When Br2 Cl1 Cs1 Pb1 (space group P4/mmm, no. 123) (uniaxially strained by -4.5% along [100], zero transverse strain) is calculated with LDA, the hole eff. mass (directional harmonic avg.) is 0.087 m_0, the strain energy E_s is 18.96 meV/atom and the uniaxial stress (tension positive) is -3.914 GPa.
When Ga2 Ge2 Te5 (space group P-3m1, no. 164) is calculated with r2SCAN+SOC, the DOS at the Fermi level is 0.390 states/eV per atom.
When germanium(IV) oxide (space group Pnma, no. 62) is calculated with GLLB-SC (remark: doubtful), the hole eff. mass (directional harmonic avg.) is 2.449 m_0.
When InGaNAs (space group P3m1) is calculated with optB88-vdW, the volume per atom is 20 Å³ per atom.